Computed values

Formula & Symmetry & Case & Functional & Remark & Result \\
\hline
NiRhCa2Ge2 & P-4m2, no. 115 & point defect Ag_Rh, 1 in every 4 substituted & SevenNet-0 (machine-learned potential) & - & substitution energy 1.73 eV \\
A15 V3Sn & Pm-3n & - & HSE06 & - & density of states within about 0.4 eV of the Fermi energy 0.865 states/eV per atom \\
delafossite GaAgO2 & R-3m, no. 166 & point defect Ge_O, 1 in every 14 substituted & PBEsol+D3(BJ) & doubtful: it includes the strain energy of another functional's geometry & substitution energy 6.37 eV \\
Al6Ru5 & C2/m, no. 12 & point defect Ni_Al (13-fold site), 1 in every 18 substituted & r2SCAN & - & length of lattice vector a 7.287 angstrom; cell length b 12.47 angstrom; lattice parameter c 4.184 angstrom; average bond length at the dopant site (13 nearest neighbors) 2.733 angstrom; volumetric strain based on volume per atom -0.704 % \\
MgCN2 & R-3m, no. 166 & (10-10) surface, t_film = 5.6 Å & HISS & doubtful: it includes the strain energy of another functional's geometry & surface energy per unit area 1.15 J/m2 \\
Ni2ZrGe3 & I4/mmm, no. 139 & point defect Bi_Ge (5-fold site), 1 in every 12 substituted & HSE06 & - & density of states within about 0.4 eV of the Fermi energy 0.297 states/eV per atom \\
Nb3W5 & Im-3m & neutral C interstitial, 32-atom cell & HSE06 & - & density of states within about 0.4 eV of the Fermi energy 0.385 states/eV per atom \\
Cu5Ni5Sc2 & Pmmm, no. 47 & neutral point defect V_Ni (next to 5 Cu and 3 Ni), supercell of 24 atoms & r2SCAN & - & average nearest-neighbor outward relaxation at the defect site -0.035 angstrom; maximum host-atom displacement 0.203 angstrom \\
BaSrMnO4 & I4mm & - & AM05 & - & largest single-site spin moment (m_max) 2.546 μ_B \\
Zn4AuAgTi2 & P4/mmm, no. 123 & - & r2SCAN & doubtful: it includes the strain energy of another functional's geometry & enthalpy of mixing ΔH_mix from the P4/mmm end members TiAuZn2 and TiAgZn2 9.946 meV per atom \\
YSr2SbO6 & R-3, no. 148 & (11-20) surface, t_film = 11.7 Å & HSE06 & - & CBM depth below vacuum 2.54 eV \\
YB6 & Pm-3m, no. 221 & point defect Cl_B, 1 in every 24 substituted & optB88-vdW & - & density of states within about 0.4 eV of the Fermi energy 0.141 states/eV per atom \\
CuNaClI & P3m1, no. 156 & neutral point defect Cl_I, supercell of 36 atoms & PBEsol & - & average nearest-neighbor outward relaxation at the defect site -0.151 angstrom; maximum host-atom displacement 0.504 angstrom \\
BeZnCd8S4Te6 & Pm & - & PBE0 & doubtful: it includes the strain energy of another functional's geometry & enthalpy of mixing ΔH_mix from the R3m end members BeCd4S2Te3 and ZnCd4S2Te3 -1.559 meV per atom \\
As & P-3m1 & neutral As interstitial, 36-atom cell, from the pure elements & PET-OMat-S+D3(BJ) (machine-learned potential) & doubtful: it relaxed to a cell whose proportions differ from the given one's by over 8% & formation energy 1.76 eV \\
ZrTiGeSi3 & C2 & (100) surface, 8.7 Å film & r2SCAN & - & mean distance to the closest neighbouring atom 2.514 angstrom; extent of the slab's atomic coordinates along the surface normal 6.881 angstrom; minimum nearest-neighbour distance 2.380 angstrom \\
Co2FeHf3 & P-3m1, no. 164 & neutral point defect Hf_Fe, 36-atom supercell, elemental reference states & PBEsol & - & formation energy 2.47 eV \\
K2HSBr & P2_1/m, no. 11 & neutral point defect Ne_i, supercell of 40 atoms & HSE06 & - & computed max. energy gap near E_F 4.588 eV; computed energy gap between occupied and unoccupied states 4.588 eV \\
InSb4Te7 & P-3m1, no. 164 & - & HSE06+D3(BJ) & - & density of states within about 0.4 eV of the Fermi energy 0.204 states/eV per atom \\
NiRhMo2 & I4/mmm, no. 139 & (100) surface, t_film = 3.7 Å & r2SCAN & - & surface energy per unit area 2.61 J/m2 \\
Ga2Sc5Te & Fmmm, no. 69 & - & LDA & - & density of states within about 0.4 eV of the Fermi energy 1.221 states/eV per atom \\
GaAgMg2S4 & I-42m, no. 121 & - & RS-DDH & - & computed bandgap 3.54 eV \\
CuNi3Pt12 & P4/mmm, no. 123 & - & AM05 & doubtful: it includes the strain energy of another functional's geometry & formation energy from the elements -0.07 eV per atom \\
ZnBa2O2Cl2 & C2/m, no. 12 & neutral point defect V_Zn, supercell of 28 atoms & PBEsol & - & net magnetic moment of the simulation cell (spin only) 2 μ_B; largest single-site spin moment (m_max) 0.760 μ_B \\